{"compound": "Ag6 Sr1 Zn6", "space_group": "No. 12", "system": "aluminum replacing zinc (site 1 of 2), 1 in 12", "method": "MACE-MPA-0 (machine-learned potential)", "ΔE_sub [eV]": -0.04}
{"compound": "Pd2Te2SeS", "space_group": "P3m1", "system": "sheet, 1 layer", "method": "LDA", "electronic DOS in a window of about ±0.2 eV centered on the Fermi energy [states/eV per atom]": 0.396}
{"compound": "Co3 Rh1(0001) slab", "space_group": "No. 194", "system": "8.1 Å film", "method": "MS-PBEl", "electronic DOS in a window of about ±0.2 eV centered on the Fermi energy [states/eV per atom]": 0.713, "spin polarization around the Fermi energy [%]": -53.83, "largest atomic spin magnetic moment [Bohr magnetons]": 1.969}
{"compound": "Zr2N2BrI", "space_group": "Pmm2", "method": "HSE06+D3", "unit-cell edge length a [Å]": 3.660, "b-axis length [Å]": 4.091, "unit-cell edge length c [Å]": 9.339, "ρ_calc [g/cc]": 4.955, "average distance from each atom to its closest neighbor [Å]": 2.376, "average distance between Br and its 2 nearest neighbours [Å]": 2.770}
{"compound": "ordered Mg0.75Zn0.125Hg0.125Se0.75Te0.25", "space_group": "No. 8", "method": "DSH", "calculated Eg [eV]": 2.74}
{"compound": "La14InSn", "space_group": "P4/mmm", "system": "neutral La vacancy (site 5 of 5), 32-atom cell, from the pure elements", "method": "PET-MAD-S 1.6 (machine-learned potential)", "defect formation energy [eV]": 0.46}
{"compound": "Sr3CaPd4Cu2Ge6", "space_group": "Cm", "method": "PBEsol", "electronic DOS in a window of about ±0.4 eV centered on the Fermi energy [states/eV per atom]": 0.544, "highest Γ-point phonon frequency of the simulation cell [1/cm]": 239.2, "ΔE_mix vs. Amm2 Ca2Pd2CuGe3 and Amm2 Sr2Pd2CuGe3 [meV/atom]": 1.104}
{"compound": "zircon-type BiVO4", "system": "yttrium replacing vanadium, 1 in 6", "method": "DD-PBE0", "calculated width of the largest electronic gap close to EF [eV]": 2.436, "calculated HOMO-LUMO gap [eV]": 0.000}